Computed values

With DFT (PBEsol), we obtain for rutile MgF2 (space group P42/mnm) (-4.5% uniaxial strain along [100], other dimensions held) a strain energy of 10.96 meV atom⁻¹ and a uniaxial stress (tension positive) of -6.300 GPa. Calculations on LaBrCl2 (space group Pm) (-3% uniaxial strain along [100]) with SevenNet-0 (machine-learned potential) yield a strain energy of 2.162 meV atom⁻¹ and a uniaxial stress (tension positive) of -0.796 GPa. With PET-OMat-S (machine-learned potential), we obtain for shandite Co$_3$InSnS$_2$ (-1.5% biaxial strain in the (11-20) plane) a strain energy of 4.650 meV atom⁻¹ and an average of the two in-plane principal stresses (tension taken as positive) of -3.204 GPa. With DFT-LDA, we obtain for NbSSe (space group P-6m2) (+3% uniaxial strain along [0001], other dimensions held) a strain energy of 3.406 meV atom⁻¹ and a uniaxial stress (tension positive) of 1.605 GPa. With MACE-MPA-0 (machine-learned potential), we obtain for W$_2$VCrN$_4$ (space group Pmm2) (+1% uniaxial strain along [100]) a strain energy of 1.258 meV atom⁻¹ and a uniaxial stress (tension positive) of 4.283 GPa. Calculations on B2 CsCl (+1.5% biaxial strain in the (110) plane, other dimensions held) with DFT (PBE) yield a strain energy of 1.284 meV atom⁻¹ and an average of the two in-plane principal stresses (tension taken as positive) of 0.459 GPa. Calculations on GeSiC$_2$ (space group P3m1) (+1% biaxial strain in the (0001) plane) with GFN1-xTB (tight binding) yield a strain energy of 3.176 meV atom⁻¹ and an average of the two in-plane principal stresses (tension taken as positive) of 4.266 GPa. With MACE-MPA-0 (machine-learned potential), we obtain for K3SbTe4 (space group R3c) (-0.8% uniaxial strain along [11-20]) (remark: doubtful) a strain energy of 0.061 meV atom⁻¹ and a uniaxial stress (tension positive) of -0.050 GPa.